Computed values

| crystal | case | functional | remark | quadrupole coupling C_Q of ¹⁷O [MHz] | field-gradient asymmetry η |
|---|---|---|---|---|---|
| melt-quenched amorphous InGaZnO4 (quench rate 270 K/ps) | O atom (bonded to 1 In and 2 Ga; 2.94 Å from the defect) at an O vacancy holding one H (charge +1; as H on metal; the missing O was bonded to 1 Ga and 3 Zn; nearest metals Ga at 1.8 Å, Zn at 2.1 Å, Zn at 2.3 Å, Zn at 2.8 Å and Zn at 2.9 Å) | r²SCAN | such values missed their lab check; a learned potential made the glass | 5.12 | 0.46 |